Calculated properties

crystal & symmetry & functional & remark & mixing enthalpy with respect to Fm-3m Fr$_{2}$BaSrF$_{6}$ and Fm-3m Cs$_{2}$BaSrF$_{6}$ [meV/atom] \\
\hline
FrCsBaSrF$_{6}$ & F-43m & AM05 & doubtful: it includes the strain energy of another functional's geometry & 0.046 \\